Simulation summary

* interstitial H near the interface of amorphous ZrO2 on amorphous Al2O3, 0.3 Å into the amorphous Al2O3 from interface 2, bonded to 1 O at charge +1, bonded to 2 Zr at charge -1: HISS (remark: one site in one model; a metastable level in HSE06; the H stays a proton, with its electrons on the stack's own atoms; the same calculation in HSE06 missed its lab check) Fermi level above the amorphous ZrO₂ VBM at which charge states +1 and 0 have equal formation energy 5.33 eV, Fermi level above the amorphous ZrO₂ VBM at which charge states 0 and -1 have equal formation energy 2.92 eV